Formula	Symmetry	Theory	Crystal density [g cm⁻³]	Energy above the lowest-energy combination of other phases [meV atom⁻¹]	Atomisation energy per atom [eV/atom]	DOS(E_F) [per eV per atom]
hexagonal Re₃FeB₄	P6̄m2, hexagonal	DFT-r2SCAN	13.21	148	6.72	0.36